Calculated properties

Within HSE06, W<sub>6</sub>SeS<sub>3</sub> in #38 (remark: doubtful: it includes the strain energy of another functional's geometry) is found to have a ΔE<sub>f</sub> of 0.08 eV/atom.
Ni<sub>3</sub>CoV<sub>2</sub> in #5 was studied in MACE-MPA-0 (machine-learned potential), where its ΔE<sub>f</sub> equals -0.17 eV/atom.
La2YIn3S6 in C2/m was studied in SevenNet-l3i5 (machine-learned potential), where its ΔE<sub>f</sub> equals -1.41 eV/atom.
Within r2SCAN, CaMnF6 in Fm-3m is found to have a ΔE<sub>f</sub> of -3.28 eV/atom.